[PBE+D3(BJ)] BiSbTe₃ (P2₁/m, no. 11): V/N = 32.5 Å³ per atom
[DFT (r2SCAN)] Y4P2S3 (P-6m2): V/N = 24.9 Å³ per atom